First-principles data

At the ωB97M-V//ωB97X-D3(BJ) level, the loss of one Ru atom from Ru(O2CH) to give O2CH in the gas phase (remark: not checked against measurements; an atom's spin-orbit lowering may be too small) shows a 0 K bond dissociation energy of 4.02 eV.
At the r2SCAN-D4//ωB97X-D3(BJ) level, the gas-phase dissociation CoCp → Co + Cp (remark: not checked against measurements) shows a 0 K bond dissociation energy of 2.87 eV.
According to ωB97M-V//ωB97X-D3(BJ), the gas-phase dissociation Ru(CO)2(CNMe) → Ru(CO)2 + CNMe (CNMe: methyl isocyanide) (remark: not checked against measurements) has a 0 K bond dissociation energy of 1.76 eV.
At the PBE0-D3(BJ)//ωB97X-D3(BJ) level, the gas-phase dissociation Hf(NMe2)(OEt) → Hf(OEt) + NMe2 (remark: not checked against measurements) shows a 0 K bond dissociation energy of 3.77 eV.
According to B2GP-PLYP-D3(BJ)//ωB97X-D3(BJ), the gas-phase dissociation GaMe2(Me-amd) → GaMe2 + Me-amd (Me-amd: N,N'-dimethylacetamidinato) (remark: not checked against measurements) has a 0 K bond dissociation energy of 4.35 eV.
At the CCSD(T)//ωB97X-D3(BJ) level, the dissociation of gaseous BCl2(OH2) into BCl2 and H2O (remark: not checked against measurements) shows a 0 K bond dissociation energy of 0.29 eV.
At the B2GP-PLYP-D3(BJ)//ωB97X-D3(BJ) level, the gas-phase dissociation SiMe(OMe)2 → SiMe(OMe) + OCH3 (remark: not checked against measurements) shows a 0 K bond dissociation energy of 3.37 eV.
At the CCSD(T)//ωB97X-D3(BJ) level, the gas-phase dissociation Al(iPr)Cl2 → Al(iPr)Cl + Cl (remark: not checked against measurements) shows a 0 K bond dissociation energy of 5.08 eV.
At the r2SCAN-D4//ωB97X-D3(BJ) level, gas-phase AlClI fragmenting into AlCl and atomic iodine (remark: not checked against measurements) shows a 0 K bond dissociation energy of 1.91 eV.
At the ωB97M-V//ωB97X-D3(BJ) level, the gas-phase dissociation Zr(OiPr)2 → Zr(OiPr) + OiPr (remark: not checked against measurements; a ground state's spin is unsure; spin-contaminated) shows a 0 K bond dissociation energy of 4.94 eV.
At the PBE0-D3(BJ)//ωB97X-D3(BJ) level, gas-phase AsOCl2 fragmenting into AsCl2 and atomic oxygen (remark: not checked against measurements) shows a 0 K bond dissociation energy of 3.24 eV.
According to ωB97M-V//ωB97X-D3(BJ), the gas-phase dissociation AlBr3(NCMe) → AlBr2(NCMe) + Br (NCMe: acetonitrile) (remark: not checked against measurements) has a 0 K bond dissociation energy of 4.56 eV.